Calculated properties

beta-gallium sesquioxide, vanadium atom occupying a Ga lattice site, on the Ga site with 6 O neighbours at a mean 2.00 Å, net spin 0 μB at charge +2 and 1 μB at charge +1, in a metastable form at charge +2
functional: DFT (r2SCAN)
remark: from an extrapolated curve; such barriers missed their lab check, and real ones can be far lower
classical capture barrier from the configuration-coordinate curves (electron capture at charge +2): 0.42 eV

HCOOH* → COOH* + H* on Ru(0001) precovered with 1.3 hfac nm⁻², 1.59 nm² cell, hfac: hexafluoroacetylacetonate
functional: r2SCAN+rVV10//rev-vdW-DF2
remark: the same calculation in rev-vdW-DF2 missed its lab check on clean surfaces' barriers; an adsorbed state may be short-lived
activation barrier from the adsorbed reactant: 0.25 eV

H₃O⁺-assisted Si–O bond cleavage by HF in the low-k organosilicate cluster model Si(CH₃)(OH)₂-OH in aqueous solution, 3 further explicit waters, etchant at 1 mol/L, its parts already together, associative path
functional: ωB97M-V/SMD//B3LYP-D4
remark: this method missed its lab check
Gibbs energy of the product complex relative to the separated reactants (25 °C): -12.1 kJ/mol

second transition state of the HF wet etch step cutting the Ti-N bond of TiF₃-NH₂, a cluster standing in for the oxidised surface of titanium nitride, 3 further explicit waters, etchant at 1 mol/L, a path on which the metal first binds the new group; at this point: Ti-N breaks
functional: B3LYP-D4/C-PCM
Ti-N distance (bond to the leaving group): 3.037 Å
magnitude of the imaginary frequency: 126 cm-1

corundum (aluminum(III) oxide), Y–Mg complex (Y_Al–Mg_Al), charge +2, spin 3/2, about C1 symmetry, nucleus: O with 3 Al at 1.87 to 2.02 Å, 4.75 Å from the atom with the most spin
functional: DD-PBE0 on HSE06 geometries
isotropic ¹⁷O hyperfine coupling a: -17.0 MHz
axial ¹⁷O hyperfine coupling b (A∥ = a + 2b): -38.2 MHz
quadrupole coupling eQVzz/h of ¹⁷O: -12.5 MHz
net spin on the atom (in its Voronoi cell): 0.720 electrons

polar orthorhombic (Pca21) Hf0.75Zr0.25O2 with Sr on 6.25% of the cation sites and compensating vacancies on 3.12% of the O sites, stress-free, one quasi-random Hf23Zr7Sr2O62 cell
functional: HSE06 on r2SCAN+rVV10 geometries
remark: not checked against measurements
theoretical band gap (counting any defect levels): 5.09 eV

clean (110) face of GeO₂ in the tetragonal rutile structure, etch step *Ge + *OH + HBr(g) → *Ge-Br + H2O(g) (HBr turning OH into H2O; once the site has reacted with 1 HBr), 1.07 nm² cell
functional: r2SCAN+rVV10
remark: not checked against measurements; sensitive to the slab's thickness
activation barrier (from the adsorbed state): 0.05 eV
transition-state energy (relative to the separated reactants): -0.56 eV
reverse barrier (from the adsorbed products): 0.20 eV

aqueous-phase scission of the germanium–selenium bond in GeH₂(OH)-SeGeH₃ (a molecular model for GeSe) by HBr, 3 further explicit waters, etchant at 1 mol/L, its parts already together, direct path with no adduct
functional: LC-ωPBE-D3(BJ)/SMD//B3LYP-D4
remark: this method missed its lab check
Gibbs energy of the reactant complex relative to the separated reactants (25 °C): 8.9 kJ/mol
Gibbs energy of the product complex relative to the separated reactants (25 °C): 39.8 kJ/mol

perovskite-phase BaZrO₃ with 1 lanthanum and 1 lithium co-substituted for barium in every 8 formula units, lowest arrangement found, stress-free, space group Pm, pseudocubic axes a ≤ b ≤ c
functional: DFT (LDA)
remark: not checked against measurements; includes local shifts around the defects
mean polar displacement of Zr along a: 0.000 Å
mean polar displacement of Zr along b: 0.020 Å
mean polar displacement of Zr along c: 0.035 Å

an N dangling bond (backed by three Ga) near the interface of HfO2 on GaN(0001), 1.2 Å into the GaN from interface 2, the N face, (000-1), of GaN against HfO2, total charge +1, reaction: among the atoms of N-H + H on an anion, a step that breaks N-H and O-H and forms N-H and O-H
functional: HSE06 + transition-state theory with a kT/h prefactor
remark: one path at one site in one model; a more direct path may be much lower; not checked against measurements
log10 of the zero-point-corrected forward rate per second (at 125 °C): -3.1
log10 of the zero-point-corrected forward rate per second (at 400 °C): 3.7
log10 of the zero-point-corrected reverse rate per second (at 125 °C): -3.1
log10 of the zero-point-corrected reverse rate per second (at 400 °C): 3.7

near-interface O vacancy with 2 N substituting for 2 adjacent O in model 2 of a-SiO₂ on a-InGaZnO₄, 1.3 Å into the amorphous InGaZnO4 from interface 2
functional: hybrid DFT (HSE06)
remark: one site in one model; the defect moves or rebonds away from this site; includes a wider rearrangement of the stack; an unsure charge correction; this method missed its lab check
transition level above valence band of amorphous InGaZnO4 (+6/+5): 1.52 eV

inward fluorine diffusion at WSi₂(112) (tetragonal phase, Si-terminated), the most weakly bound atom of an adsorbed layer of 4.8 F atoms/nm² (4 per cell), with the others left on the surface, from its most stable site on the surface to that up to 2.15 Å deep
functional: RPBE on rescaled rev-vdW-DF2 geometries
remark: not checked against measurements; the saddle leads to a state with another adatom moved
overall barrier (without zero-point energy): 5.29 eV

MFM capacitor at V = 0 (film: Pca21 Hf₀.₅Zr₀.₅O₂ (001), both electrodes: TiN (111) with Ti termination), 8 cation planes thick, ordered alloy, rock-salt TiN strained to fit the film, single domain, polarization counted from cubic fluorite, with Ga in place of all the outermost cations and 1/2 O removed for each outermost cation at its top interface, polarized away from the top interface
functional: r2SCAN+rVV10
remark: not checked against measurements; an interface reacted; the film became distorted at an interface; the reference film became distorted at an interface
shift of the top interface's electron barrier from the stoichiometric interface's: 1.22 eV

N₂H₄* → 2 NH₂* on N(CH₃)₂-precovered Mo(110) (2.7 N(CH₃)₂/nm²), 1.12 nm² cell
functional: harmonic transition-state theory on r2SCAN+rVV10//rev-vdW-DF2
remark: the same calculation in rev-vdW-DF2 missed its lab check on clean surfaces' barriers; any barrier to entering the layer is left out
log10 of the reaction probability per collision from the gas (300 °C, if the layer doesn't block it): 0.0

anatase-phase TiO₂ with 1 In substituted for Ti and 1 H inserted interstitially in a cell of 16 formula units, lowest arrangement found, stress-free, space group Pm
functional: r2SCAN+rVV10
remark: not checked against measurements
mean bond length of Ti: 1.946 Å
effective coordination number of Ti: 5.9
mean bond length of In: 2.102 Å
effective coordination number of In: 5.8
mean bond length of H: 0.976 Å
effective coordination number of H: 1

wurtzite AlN (P63mc), Ti on Al's site next to interstitial H, charge +1, spin 1/2, about Cs symmetry, nucleus: Al with 4 N at 1.87 to 1.89 Å, 3.16 Å from the atom with the most spin, mean of 2 alike
functional: r2SCAN on HSE06 geometries
remark: this charge is never the stable one
quadrupole coupling eQVzz/h of ²⁷Al: -2.22 MHz
net spin on the atom (in its Voronoi cell): 0.004 electrons

amorphous In-Zn oxide (In:Zn = 1:1), Zn atom (neighbours O at 1.92, 1.95 and 1.99 Å; H at 1.62 Å; nearest metal Zn at 2.92 Å; 1.62 Å from the defect) at an O vacancy holding two H (charge 0; as two H on metals; the missing O was bonded to 3 In and 1 Zn; nearest metals Zn at 1.9 Å, In at 2.1 Å, In at 2.2 Å, In at 2.8 Å and In at 3.0 Å)
functional: r2SCAN ΔSCF
remark: not checked against measurements; a learned potential made the glass
core-level Zn 2p binding-energy shift (relative to its element's mean in the defect-free film): 0.32 eV

Cr at the coincidence interface of Ru(0001) with Si-terminated 3C-SiC(111), substituting on the most compressed Ru site, one solute atom per 0.76 nm², matched at 4:3 surface cells, rotated by 30°, SiC strained by 1.4% and 1.4%
functional: DFT (r2SCAN)
remark: not checked against measurements; an idealized interface, with no sites tried inside the SiC
segregation energy from a substitutional site in bulk Ru (negative if bound): -0.06 eV

indium zinc oxide (amorphous, 1 In per 2 Zn), O atom (bonded to 1 In and 3 Zn at 1.95 to 2.14 Å), defect-free, quenched sample 7
functional: DFT (r2SCAN)
remark: such values missed their lab check; a learned potential made the glass
quadrupole coupling C_Q of ¹⁷O: 2.41 MHz
field-gradient asymmetry η: 0.08

rutile tin(IV) oxide (#136), Mo atom occupying a Sn lattice site (Mo_Sn), in its lowest form at each charge
functional: DFT (r2SCAN)
remark: not checked against measurements
relaxation volume (charge +1, Fermi level at the valence band top): -4.1 Å³
relaxation volume (charge +1, Fermi level at the conduction band bottom): 4.5 Å³

single Mo adatom on Al(111) with Pt in a quarter of its top layer
functional: r2SCAN+rVV10
remark: not checked against measurements; the adatom is metastable, as it's lower once it enters or rearranges the surface; it may sink or react before it hops; a lower route may have been missed; the added element's arrangement is assumed
barrier for exchange with a surface atom: 0.137 eV

gas-phase dissociative electron capture by [Co(CO)(NO)(py)] producing [Co(CO)(NO)]⁻ and neutral pyridine, py: pyridine
functional: r2SCAN-D4//ωB97X-D3(BJ)
remark: not checked against measurements
thermochemical threshold energy at 0 K: -0.02 eV

the reaction WBr5* + AlH2* → WBr4* + AlH2Br* on W(110)
functional: rev-vdW-DF2
remark: this method missed its lab check; the path may rise further; a much lower path may exist; only an estimate, as no saddle converged; further bonds break past the saddle
activation barrier from the separately adsorbed reactants: 3.70 eV

α-cristobalite SiO₂(101) slab bearing 4.9 single silanols (≡Si-OH) per square nanometer of surface, band of the bend of CH bonded to two C and Hf (the 7th highest in wavenumber of 7 such; 2 modes per cell) at the reacting site after the step O-H* + Hf(MeCp)2Me(OMe) → O-Hf(MeCp)Me(OMe)* + MeCpH, 1.6 nm² cell
functional: r2SCAN+rVV10
remark: not checked against measurements; the product may have lower forms
infrared intensity (per cell, field normal to the surface): 41 km/mol